formula; symmetry; method; formation energy [eV/atom]
Ta8Au4N3; P2/m; r2SCAN meta-GGA; -0.59